Computed values

Formula	Space group	System	Functional	Remark	Principal ⁴⁷Ti hyperfine value (smallest in size) [MHz]	Principal ⁴⁷Ti hyperfine value (middle in size) [MHz]	Principal ⁴⁷Ti hyperfine value (largest in size) [MHz]	Core-polarization part of the isotropic ⁴⁷Ti hyperfine coupling [MHz]
tetragonal SrTiO3	I4/mcm	Rh on Ti's site, charge +1, spin 1, about C1 symmetry, nucleus: Ti with 6 O at 1.85 to 2.14 Å, 3.99 Å from the atom with the most spin, mean of 2 alike	HSE06 hybrid DFT	hardly checked against measurements for such a metal; some of the distortion may be the host's own	0.50	0.56	0.58	-0.16